Simulation summary

DFT (r2SCAN) run on Al2Si2O7 [Fdd2] finished: B0 = 168 GPa
r2SCAN+rVV10 run on AgNbMo2Te6 [P63/mcm] finished: B0 = 52 GPa
DFT (r2SCAN) run on LaDyTi2O5S2 [C2/m] finished: B0 = 115 GPa
r2SCAN+rVV10 run on Tl3ZrSnSe4I [P21] finished: B0 = 22 GPa
r2SCAN+rVV10 run on Mn7Sb2S10 [C2/m] finished: B0 = 53 GPa
DFT (PBEsol) run on Nb2V3Al [R-3m] finished: B0 = 183 GPa
r2SCAN+rVV10 run on LiAlSnS4 [I-4] finished: B0 = 32 GPa
DFT (r2SCAN) run on InGa3Bi3As [R3m] finished: B0 = 45 GPa
r2SCAN+rVV10 run on AgInSiSe4 [I-4] finished: B0 = 39 GPa
DFT (r2SCAN) run on β-lead monoxide [Pbcm] finished: B0 = 20 GPa; vs observed: bulk modulus = 23 GPa (massicot, isothermal)
r2SCAN+rVV10 run on Sr2CaP2 [Cmc21] finished: B0 = 41 GPa
DFT (r2SCAN) run on MnNiAs [P-62m] finished: B0 = 118 GPa